1. tetragonal MoSi2 (#139), substitutional Na impurity at the Si site (Na_Si): RPBE on r2SCAN geometries (remark: not checked against measurements; may not be converged with the cell's size) defect formation energy of dissolved Na, chemical potentials fixed by bulk Na and bulk Si 3.40 eV
2. Al segregated to the coincidence interface between Mo(001) and TiN(001), interfacial solute density of one atom per 0.79 nm², 8:9 surface cells in coincidence at 45°, TiN side strained by -0.7% and -0.7%: DFT (PBEsol) (remark: the same calculation in r2SCAN missed its lab check; an idealized interface, with no sites tried inside the TiN) Rice-Wang change in cleavage work per impurity atom (negative when embrittling), impurity left on the Mo side of the cleaved interface -0.16 eV
3. Br-adsorbed Ir(111) (θ = 1.3 Br/nm², initially adsorbate-free surface), 0.76 nm² slab cell: r2SCAN+rVV10 average net charge from Bader analysis per added Br atom in the fcc hollow position, coordinated by 3 Ir -0.21 e, mean bonded Br–Ir interatomic distance for added bromine occupying an fcc hollow and attached to 3 Ir 2.595 Å
4. isolated system of one neutral oxygen atom and one neutral calcium atom, lowest state identified, atoms colliding head-on, vs. initial relative kinetic energy: scalar-relativistic PBE0 (remark: not checked against measurements) minimum interatomic separation R_min in a collision at 1 eV 1.333 Å, minimum interatomic separation R_min in a collision at 3 eV 1.275 Å, minimum interatomic separation R_min in a collision at 10 eV 1.137 Å, minimum interatomic separation R_min in a collision at 30 eV 0.953 Å, minimum interatomic separation R_min in a collision at 100 eV 0.744 Å, minimum interatomic separation R_min in a collision at 300 eV 0.560 Å
5. InGaZnO4 with an amorphous structure, O atom (bonded to 1 In, 1 Ga and 2 Zn; 2.81 Å from the defect) at an O vacancy (charge +2; the missing O was bonded to 3 In and 1 Zn; nearest metals In at 2.2 Å, Zn at 2.3 Å, In at 2.4 Å, In at 2.6 Å and Ga at 3.1 Å): HSE06 on r2SCAN geometries (remark: such values missed their lab check; a learned potential made the glass) ¹⁷O quadrupolar coupling constant C_Q -3.16 MHz
6. rhombohedral CaSi2 (#166), Si excess of 0.2 at.%: PBEsol + transition-state theory with r2SCAN vibrations (remark: the same calculation in r2SCAN missed its lab check on diffusion in compounds; a lower path may exist) activation energy for net-transport (non-tracer) diffusion of whole formula units in the basal plane at 300 °C 1.36 eV, log10 of the mass-transport (not tracer) diffusion coefficient of whole formula units in cm²/s at 100 °C in the basal plane -19.6, log10 of the mass-transport (not tracer) diffusion coefficient of whole formula units in cm²/s at 300 °C in the basal plane -12.9, log10 of the mass-transport (not tracer) diffusion coefficient of whole formula units in cm²/s at 400 °C in the basal plane -11.3
7. orthorhombic PtSi, r2SCAN-relaxed structure, b < a < c: r2SCAN+SOC (remark: the lattice has imaginary phonons at 295 K in one or more functionals) Sharvin conductance per unit area through the (001) plane 0.393 ×10¹⁵ S/m², Sharvin conductance per unit area through the (100) plane 0.451 ×10¹⁵ S/m², Sharvin conductance per unit area through the (010) plane 0.401 ×10¹⁵ S/m², Sharvin conductance per unit area through the (110) plane 0.424 ×10¹⁵ S/m², Sharvin conductance per unit area through the (101) plane 0.449 ×10¹⁵ S/m², Sharvin conductance per unit area through the (011) plane 0.417 ×10¹⁵ S/m²
8. bare W(110), reaction Hf(NMe2)4 → Hf(NMe2)3* + NMe2* (Hf(NMe2)4 = tetrakis(dimethylamido)hafnium) at a full inhibitor layer of 2,2,6,6-tetramethyl-3,5-heptanedione (enol) (bound by Hthd → C11H19O2* + ½ H2; 1.3 per nm²), 1.48 nm² cell: optB88-vdW//r2SCAN+rVV10 (remark: not checked against measurements) apparent activation energy relative to the separated reactants 0.71 eV, energy barrier with respect to the adsorbed state 1.80 eV, ΔE‡ shift of the TS level by the inhibitor (inhibited − uninhibited, best site on each) 3.67 eV, ΔE_r for forming the adsorbed products from the non-interacting reactants 0.10 eV
9. hexagonal SiC (#186), decohesion between adjacent (01-12) planes, polytype 4H: DFT (r2SCAN) (remark: this method missed its lab check; may depend on the slab's thickness; leaves out plastic flow and lattice trapping) Griffith fracture toughness K_Ic (min. over crack front orientations) 1.81 MPa m^0.5, maximum Griffith mode-I fracture toughness over crack-front directions 1.83 MPa m^0.5
10. amorphous oxide with a metal composition of In:Ga:Zn = 1:2:1, In atom (neighbours O at 2.08, 2.13, 2.14, 2.18 and 2.20 Å; H at 2.09 Å; nearest metal Ga at 2.91 Å; 2.09 Å from the defect) at an O vacancy holding two H (charge +1; as H2; the missing O was bonded to 2 In, 1 Ga and 1 Zn; nearest metals Zn at 2.3 Å, In at 2.3 Å, In at 2.5 Å, Ga at 2.5 Å and In at 3.3 Å): DFT (r2SCAN) (remark: a learned potential made the glass; this form is never the stable one in HSE06) s-channel spin population in the atom's projector augmented-wave sphere 0.014 electrons, on-site p spin magnetisation within the PAW radius 0.024 electrons, d-orbital spin population in the atom's PAW sphere 0.011 electrons
11. β-Si3N4, substitutional Hf impurity at the Si site (Hf_Si), charge -1, spin 1/2, about Cs symmetry, nucleus: N with 3 Si at 1.72 to 1.76 Å, 3.19 Å from the atom with the most spin: hybrid DFT (HSE06) spin-up minus spin-down p occupation in the atom's PAW sphere 0.020 electrons
12. hexagonal GaN, substitutional H impurity at the N site (H_N), neutral, off-site H, vacancy–interstitial-like, defect concentration 1×10²⁰ cm⁻³: HSE06 (partly with r2SCAN force constants) + T-matrix and Boltzmann transport (remark: the same calculation in r2SCAN missed its lab check; from a small supercell, whose images affect the defect strongly) lattice thermal conductivity perpendicular to the c axis at 300 K 85.3 W/(m K), lattice thermal conductivity along the c axis at 300 K 82.5 W/(m K)
13. cubic V (#229), O–vacancy complex, O coordinated by 5 V, vacancy formation energy included, O referenced to gas-phase O2: DFT (r2SCAN) (remark: not checked against measurements; run without spin, though r2SCAN would give the crystal moments) solution energy E_sol excluding zero-point energy -2.57 eV, dissolution energy including zero-point vibrational energy -2.52 eV
14. RuCpEt(CO)2 adsorbed on dried amorphous SiO2, with strained, exposed Si and 1.4 free OH per nm², molecular adsorbate, areal density 0.69 nm⁻²: r2SCAN+rVV10 (remark: this method missed its lab check; one small patch, and a learned potential made the glass; the surface is metastable, as it has a lower form) adsorption energy, defined as E(adsorbate/surface) − E(surface) − E(free adsorbate) -0.88 eV
15. aqueous etch step in which OH⁻ breaks the Si-O bond of the Zr-silicate cluster Si(OH)3-OZr(OH)3, plus 3 explicit H2O, etchant conc. 1 M, proceeding associatively: ωB97M-V/SMD//B3LYP-D4 (remark: this method missed its lab check; includes the metal's uptake of water; the metal may hold too few waters; forms with a further bridge, which can be much lower, were left out) electronic energy change from the isolated reactants to the product complex -137.0 kJ mol⁻¹
16. Ru(0001)-(2×2) with 0.25 ML of O in hcp sites, F atom (bonded to Mo, and to Ru of the surface; one of 3 alike) of intact adsorbed MoF6, 0.99 nm⁻² coverage: PBEsol ΔSCF on r2SCAN+rVV10 geometries (remark: not checked against measurements; partly dissociated, with a bond stretched by over 18%) F 1s BE shift (after adding the work function of the surface without adsorbates, reference: F attached to Mo in MoF6 vapor) -4.24 eV